Simulation summary

Cl substituting for Te (site 1 of 3) in TiMoSeTe3 (P3m1) (8.33% Cl) was studied in rev-vdW-DF2 (remark: doubtful), where its cell length c equals 13.42 angstrom and its volumetric strain based on volume per atom equals -2.239 %.
Within LDA, the (111) surface of NaTl-type LiZn (Fd-3m) (7.1 Å film) (remark: doubtful) is found to have a near-Fermi-level density of states (DOS, window half-width ≈ 0.2 eV) of 0.329 states/eV per atom.
A neutral vacant Sc site in cubic ScN (32-atom simulation cell) was studied in LDA (remark: doubtful), where its total spin magnetic moment of the cell equals 1 μ_B.
Within MEAM (force field), NiPt7 (P4/mmm) (far pair) is found to have an E_int of the pair (< 0 for attraction) of -0.039 eV.